bismuth selenide (Bi2Se3), sheet by hybrid DFT (HSE06) -> theoretical band gap 1.51 eV
tetragonal CdMgTe2 in P-4m2, no. 115 by PET-OMat-S (machine-learned potential) -> volume 35.4 Å³/atom
PbAl2GeI2, sheet, parallel-stacked bilayer, I on top of Al by PBE+D3(BJ) -> unit-cell edge length a 3.999 Å, mean NN distance 2.828 Å, geometric thickness (center to center of the outermost atoms) 20.66 Å, centre-to-centre interlayer spacing 12.02 Å
GeBiSbTe4, sheet by DFT (LDA) (remark: doubtful) -> electron affinity χ 5.11 eV
monoclinic Al2GaInP4 in Pm, no. 6, 3:3 superlattice by HSEsol -> theoretical band gap 1.97 eV
tin disulfide (SnS2), sheet, 2L, θ = 180°, S atop S by SevenNet-0+D3(BJ) (machine-learned potential) -> interlayer binding energy E_b of the two sheets 0.156 J/m2
orthorhombic Nb2AsP in Pmm2, no. 25, 1:1 superlattice by DFT-PBE (remark: doubtful: it includes the strain energy of another functional's geometry) -> formation energy per atom -0.82 eV per atom
tetragonal Nb6InMg in P-4m2, no. 115, 2:2 superlattice by LAK (remark: doubtful: the average over energy may be far from the value at the Fermi level itself, and can even change the other way) -> N(E) within ~0.4 eV of E_F 1.156 states/eV per atom
orthorhombic AlGaIn2As2P2 in Pmm2, no. 25, 1:1 superlattice by DFT (LDA) -> volume 23.4 Å³/atom
trigonal MoTiSe2S2 in P3m1, no. 156, 4:4 superlattice by GFN1-xTB (tight binding) (remark: doubtful: it relaxed to a cell whose proportions differ from the given one's by over 8%) -> volume 18.6 Å³/atom
vanadium ditelluride (VTe2), sheet, double layer, interlayer rotation 180°, Te at the V top site by DFT-PBE (remark: doubtful) -> N(E) within ~0.2 eV of E_F 0.213 states/eV per atom, spin polarisation of the electronic states near the Fermi level -25.26 %
monoclinic CdPb3Te2Se2 in Cm, no. 8, 1:1 superlattice by MACE-MPA-0 (machine-learned potential) -> bulk elastic modulus 39 GPa
tetragonal BiAg2Li4Sb in P-4m2, no. 115, 1:1 superlattice by PET-OMat-S (machine-learned potential) -> formation energy per atom -0.40 eV per atom
trigonal WMoSe2Te2 in P3m1, no. 156, 2:2 superlattice by PBE+D3(BJ) -> volume 21.9 Å³/atom
HfSeTe, sheet, parallel-stacked bilayer, Te on top of Hf by optB88-vdW -> N(E) within ~0.2 eV of E_F 0.211 states/eV per atom
tetragonal Ta2LaCeS2 in P4mm, no. 99 by DFT-PBE -> formation energy per atom -0.74 eV per atom